Simulation summary

Q: What does PBEsol on HSE06 geometries give for a vacancy of Mg next to a vacancy of Mg in MgO (Fm-3m) (charge -2, spin 1, about D2h symmetry, nucleus: Mg with 6 O at 2.04 to 2.16 Å, 2.11 Å from the atom with the most spin, mean of 4 alike)?
A: The ²⁵Mg nuclear quadrupole coupling constant is 3.33 MHz and the Voronoi atomic spin population ρ is -0.004 electrons.